First-principles data

Cr2ZnO4 (I4_1/amd, No. 141) was studied in PET-OMat-S+D3(BJ) (machine-learned potential) (remark: doubtful), where its lowest optical phonon frequency at Γ (imaginary shown as negative) equals 179.9 1/cm. Al2GaP3 (P3m1, No. 156) (-2.4% isotropic strain within the (0001) plane) was studied in DFT (r2SCAN), where its lowest optical phonon frequency at Γ (imaginary shown as negative) equals 86.06 1/cm and its mean clamped-ion dielectric constant equals 7.929. Within Tersoff (force field), Ge5Si (P3m1, No. 156) (pressure: 0.5 GPa) is found to have a lowest optical phonon frequency at Γ (imaginary shown as negative) of 93.97 1/cm. Within EAM (force field), Cu3Pt7 (C2, No. 5) is found to have a lowest optical phonon frequency at Γ (imaginary shown as negative) of 61.91 1/cm. Within PBEsol+D3(BJ), LiICl2 (R-3m, No. 166) is found to have a lowest optical phonon frequency at Γ (imaginary shown as negative) of -160.5 1/cm. GaYP2 (P3m1, No. 156) was studied in DFT-PBEsol, where its lowest optical phonon frequency at Γ (imaginary shown as negative) equals 37.30 1/cm. BiAl2LaO6 (R32, No. 155) was studied in PET-OMat-S (machine-learned potential), where its lowest optical phonon frequency at Γ (imaginary shown as negative) equals -95.93 1/cm. InNi2Mg (Fm-3m, No. 225) (in the unit cell of MgAg2In) was studied in DFT-PBE, where its lowest optical phonon frequency at Γ (imaginary shown as negative) equals -49.50 1/cm. In2PSb (P-4m2, No. 115) was studied in DFT (LDA), where its lowest optical phonon frequency at Γ (imaginary shown as negative) equals 30.40 1/cm. Within GFN1-xTB (tight binding), AlGa3As4 (Cm, No. 8) (-1% isotropic strain within the (001) plane) is found to have a lowest optical phonon frequency at Γ (imaginary shown as negative) of 42.63 1/cm. A free-standing 2D crystal of GaTe was studied in PET-OMat-S+D3(BJ) (machine-learned potential), where its lowest optical phonon frequency at Γ (imaginary shown as negative) equals 41.27 1/cm. Within MACE-MPA-0 (machine-learned potential), rutile NbO2 is found to have a lowest optical phonon frequency at Γ (imaginary shown as negative) of 98.72 1/cm. HfZrIn6 (I4mm) was studied in PET-OMat-S (machine-learned potential), where its lowest optical phonon frequency at Γ (imaginary shown as negative) equals 50.27 1/cm. Within PET-OMAD-S (machine-learned potential), NbTaN2 (Imm2, No. 44) is found to have a lowest optical phonon frequency at Γ (imaginary shown as negative) of 215.6 1/cm. Within MACE-MPA-0 (machine-learned potential), RuNbSr2O6 (I4/m, No. 87) is found to have a lowest optical phonon frequency at Γ (imaginary shown as negative) of -45.14 1/cm. half-Heusler SnPtTi (F-43m, No. 216) (-1.5% isotropic strain within the (001) plane) was studied in DFT-PBEsol, where its lowest optical phonon frequency at Γ (imaginary shown as negative) equals 187.0 1/cm, its mean clamped-ion dielectric constant equals 19.82 and its polarization-averaged long-wavelength refractive index equals 4.452.